{"compound": "Pb on S's site in free-standing monolayer 2H-MoS2", "method": "rev-vdW-DF2", "remark": "a lower bound, as the guest's own compounds aren't counted; not checked against measurements", "E^f(q = 0) at the Mo-rich limit, Pb chemical potential set by bulk fcc Pb [eV]": 1.38, "E^f(q = 0) at the S-rich limit, Pb chemical potential set by bulk fcc Pb [eV]": 2.72}
{"compound": "Ni on W's site in free-standing monolayer 2H-WSe2", "method": "rev-vdW-DF2", "remark": "a lower bound, as the guest's own compounds aren't counted; not checked against measurements", "E^f(q = 0) at the W-rich limit, Ni chemical potential set by bulk fcc Ni [eV]": 3.32, "E^f(q = 0) at the Se-rich limit, Ni chemical potential set by bulk fcc Ni [eV]": 1.84}